How well do first-principles methods describe PCl5 (P4/n)?

Formation energy
- expt.: -443.5 kJ/mol, or -0.7661 eV/atom (formation enthalpy, 298 K)
- expt.: -109.2 kcal/mol, or -0.7892 eV/atom (formation enthalpy)
- calculated, r2SCAN+D4: -0.795 eV/atom
- calculated, HSE06+D3: -0.754 eV/atom
- calculated, r2SCAN+rVV10: -0.817 eV/atom

Density
- expt.: 2.12 g/cm³ (298 K)
- calculated, r2SCAN+D4: 2.19 g/cm³
- calculated, r2SCAN+rVV10: 2.25 g/cm³
- calculated, HSE06+D3: 2.23 g/cm³